Computed values

amorphous InGaZnO4, reaction Ga-O + H2O → Ga-OH + H-O of one molecule with one Ga-O bond, at one 1.91 Å bond picked for a low transition state, with the attacked Ga bonded to 5 O, and the leaving O to 2 Ga and 1 In at angles of 104° and 105° to the bond by transition-state theory on r2SCAN+rVV10 (remark: not checked against measurements; a learned potential made the glass; other bonds change too; includes the molecule's move from another atom, where it may react more easily; a higher saddle may lie on the way; no tunnelling or back reaction) → log10 of the pre-exponential factor in s⁻¹ at 25 °C, including the zero-point contribution 12.7, log10 of the pre-exponential factor in s⁻¹ at 400 °C, including the zero-point contribution 13.0, log10 of the pre-exponential factor in s⁻¹ at 900 °C, including the zero-point contribution 13.2
amorphous SiO2 of ordinary density, built by bond switching, reaction Si-O + H2 → Si-H + H-O of one molecule with one Si-O bond, at one 1.62 Å bond picked for a low transition state, with the attacked Si bonded to 4 O, and the leaving O to 2 Si at an angle of 122° to the bond by transition-state theory on r2SCAN+rVV10 (remark: not checked against measurements; the glass is a bond-switching model; the attacked bond doesn't fully break; no tunnelling or back reaction) → log10 of the pre-exponential factor in s⁻¹ at 900 °C, including the zero-point contribution 11.0
SiCO glass without hydrogen (carbon content 9 at.%, represented by Si42C10O64), reaction Si-C + HBr → Si-Br + H-C of one molecule with one Si-C bond, at one 1.85 Å bond picked as typical, with the attacked Si bonded to 3 O and 1 C, and the leaving C to 4 Si at angles of 106°, 114° and 122° to the bond by transition-state theory on r2SCAN+rVV10 (remark: not checked against measurements; the glass is a bond-switching model; the highest of 3 saddles; rough, as the saddle's unstable mode wasn't resolved; a higher saddle may lie on the way; the search may have missed a lower form; no tunnelling or back reaction) → log10 of the pre-exponential factor in s⁻¹ at 25 °C, including the zero-point contribution 10.1, log₁₀ k (k in s⁻¹, from the reactant complex, 400 °C) -11.7, log₁₀ k_eff (effective rate per bond in s⁻¹, equilibrium with 1 bar gas, 400 °C) -14.9, log10 of the pre-exponential factor in s⁻¹ at 400 °C, including the zero-point contribution 10.6, log₁₀ k (k in s⁻¹, from the reactant complex, 900 °C) -2.1, log₁₀ k_eff (effective rate per bond in s⁻¹, equilibrium with 1 bar gas, 900 °C) -6.4
non-crystalline GeS2, reaction Ge-S + H2S → Ge-SH + H-S of one molecule with one Ge-S bond, at one 2.42 Å bond picked for a low product, with the attacked Ge bonded to 2 S, and the leaving S to 2 Ge at an angle of 89° to the bond by transition-state theory on r2SCAN+rVV10 (remark: not checked against measurements; a learned potential made the glass; leaves out any barrier to the bond's final parting; no tunnelling or back reaction) → log10 of the pre-exponential factor in s⁻¹ at 900 °C, including the zero-point contribution 13.8
amorphous SiO2 (OH/Si = 1/6, modeled as Si36O75H6), reaction Si-OH + H2S → Si-SH + H2O of one molecule with one Si-OH bond, at one 1.61 Å bond picked for a low transition state, with the attacked Si bonded to 4 O, and the leaving O to 1 H and 1 Si at an angle of 119° to the bond by transition-state theory on r2SCAN+rVV10 (remark: not checked against measurements; the glass is a bond-switching model; the highest of 2 saddles; no tunnelling or back reaction) → log10 of the pre-exponential factor in s⁻¹ at 25 °C, including the zero-point contribution 11.0, log₁₀ k (k in s⁻¹, from the reactant complex, 400 °C) -2.2, log₁₀ k_eff (effective rate per bond in s⁻¹, equilibrium with 1 bar gas, 400 °C) -4.8, log10 of the pre-exponential factor in s⁻¹ at 400 °C, including the zero-point contribution 10.6, log₁₀ k (k in s⁻¹, from the reactant complex, 900 °C) 3.1, log₁₀ k_eff (effective rate per bond in s⁻¹, equilibrium with 1 bar gas, 900 °C) -0.5
non-crystalline Si2N2O, reaction Si-N + CH3OH → Si-OCH3 + H-N of one molecule with one Si-N bond, at one 1.69 Å bond picked as typical, with the attacked Si bonded to 1 O and 3 N, and the leaving N to 3 Si at angles of 90° and 156° to the bond by transition-state theory on r2SCAN+rVV10 (remark: not checked against measurements; a learned potential made the glass; other bonds change too; includes the molecule's move from another atom, where it may react more easily; the attacked bond doesn't fully break; no tunnelling or back reaction) → log10 of the pre-exponential factor in s⁻¹ at 25 °C, including the zero-point contribution 14.8, log₁₀ k (k in s⁻¹, from the reactant complex, 400 °C) 1.0, log10 of the pre-exponential factor in s⁻¹ at 400 °C, including the zero-point contribution 13.8, log₁₀ k (k in s⁻¹, from the reactant complex, 900 °C) 6.2, log10 of the pre-exponential factor in s⁻¹ at 900 °C, including the zero-point contribution 13.5
a-SiOₓ (x = 1.5, Si44O66 model), reaction Si-Si + H2 → Si-H + H-Si of one molecule with one Si-Si bond, at one 2.34 Å bond picked as typical, with the attacked Si bonded to 2 O and 2 Si, and the leaving Si to 4 Si at angles of 96°, 97° and 104° to the bond by transition-state theory on r2SCAN+rVV10 (remark: not checked against measurements; the glass is a bond-switching model; other bonds change too; no tunnelling or back reaction) → log10 of the pre-exponential factor in s⁻¹ at 25 °C, including the zero-point contribution 13.7, log₁₀ k (k in s⁻¹, from the reactant complex, 400 °C) -1.6, log₁₀ k_eff (effective rate per bond in s⁻¹, equilibrium with 1 bar gas, 400 °C) -10.8, log10 of the pre-exponential factor in s⁻¹ at 400 °C, including the zero-point contribution 13.0, log₁₀ k (k in s⁻¹, from the reactant complex, 900 °C) 4.3, log₁₀ k_eff (effective rate per bond in s⁻¹, equilibrium with 1 bar gas, 900 °C) -3.4